Computed values

* 4H-SiC, oxygen–nitrogen defect pair (O(C)–N(C)), 4H polytype, charge 0, spin 1/2, on the hexagonal site of C and the quasi-cubic site of C, about Cs symmetry: r²SCAN on HSE06 geometries (remark: this charge is never the stable one) total spin-up minus spin-down population of the C atoms 0.16 electrons, total spin-up minus spin-down population of the N atoms 0.08 electrons, total spin-up minus spin-down population of the O atoms 0.08 electrons, total spin-up minus spin-down population of the Si atoms 0.68 electrons